Simulation summary

## zinc oxide ZnO in P4_2/mnm
PBEsol results
calculated smallest direct gap: 0.703 eV
observed: ZnO (wurtzite, P63mc): band gap = 3.2 eV

## Cd2Ge2AsP3 in C2, +1% uniaxial strain along [100]
PBEsol results
energy relative to the unstrained cell: 0.538 meV/atom
uniaxial stress, positive in tension: 0.760 GPa